DFT results

According to HSE06, a neutral Si vacancy (V_Si) (site 10 of 12) in GeSi3 (space group Pm) (Ge-rich case, periodic cell with 32 atoms) (remark: doubtful: it includes the strain energy of another functional's geometry) has an E_form of 3.21 eV.

At the mBEEF level, neutral antisite Bi on the Ge sublattice (Bi_Ge) (next to 3 S) in Bi2Ge2STe4 (space group R3m) (36-atom simulation cell, with respect to the elemental phases) (remark: doubtful: it includes the strain energy of another functional's geometry) shows an E_form of -0.17 eV.